First-principles data

Nb2 Te1 (P4/nmm) | r2SCAN+rVV10 | density ρ: 8.03 g/cc | energy above the convex hull of competing phases: 3 meV/atom | E_coh per atom: 5.70 eV atom⁻¹ | DOS at EF: 0.74 per eV per atom
Cl1 I1 Nb1 S2 (P-1) | hybrid DFT (HSE06) | theoretical direct band gap: 2.41 eV